compound, space group, system, theory, remark, result
BaInBi₄, F4̄3m, -, r2SCAN meta-GGA, doubtful, electronic density of states near the Fermi level (within about 0.4 eV) 0.522 states/eV per atom
Ca₂Ru₂O₇, Imma, -, DFT (PBEsol), doubtful, electronic density of states near the Fermi level (within about 0.4 eV) 0.496 states/eV per atom; DOS spin polarization near E_F 7.02 %; largest local spin magnetic moment μ_spin 0.977 μ_B
W₂ReO₉, Cmmm, "Nb atom occupying a W lattice site, site fraction 1/4", optB88-vdW, -, electronic density of states near the Fermi level (within about 0.4 eV) 0.093 states/eV per atom
palladium ditelluride (PdTe₂), P3̄m1, "Pt atom occupying a Pd lattice site, site fraction 1/9", r2SCAN meta-GGA, -, electronic density of states near the Fermi level (within about 0.4 eV) 0.431 states/eV per atom
Au₅Ag₂Zn₅, C2/m, "neutral Au vacancy defect (next to 2 Ag, 3 Au and 7 Zn), 36-atom host supercell", optB88-vdW, -, electronic density of states near the Fermi level (within about 0.4 eV) 0.286 states/eV per atom
La₃CoBi, R3̄m, "In atom occupying a Bi lattice site, site fraction 1/7", DFT (PBEsol), -, electronic density of states near the Fermi level (within about 0.4 eV) 0.861 states/eV per atom
ordered Sn₀.₅Ge₀.₂₅Si₀.₂₅, Pm, -, r2SCAN meta-GGA, -, electronic density of states near the Fermi level (within about 0.4 eV) 0.063 states/eV per atom
La2Ir4InGa3, P-4m2, -, HISS, -, electronic density of states near the Fermi level (within about 0.4 eV) 0.331 states/eV per atom